crystal, space group, theory, theoretical band gap E_g [eV], experimental value
chalcopyrite AgFeSe2, I-42d, DFT-r2SCAN, 0.7, band gap = 0.23 eV (chalcopyrite)